At the r²SCAN level, Zr4N2O5 [I4cm] (biaxial ε_∥ = -1%, (110) plane) shows a static relative permittivity of 25.7.

At the PBEsol level, Cu2AlGaO4 [R-3m] shows a static relative permittivity of 10.1.